Computed values

Ti3Ir2Sn3 (P-62m, no. 189), Nb_Ti defect, site fraction 1/9 by GGA-PBEsol => substitutional energy 0.70 eV
SnSi2 (P2/m, no. 10), Al_Si defect (site 2 of 4), site fraction 1/16 by r²SCAN => substitutional energy -0.11 eV
L12 PdCu3 (Pm-3m), In substituting for Cu, 1 in 24 by r2SCAN+rVV10 (remark: doubtful: it includes the strain energy of another functional's geometry) => substitutional energy -0.70 eV
CuAl2-type AgIn2, Sr_In defect, site fraction 1/16 by r²SCAN => substitutional energy -1.37 eV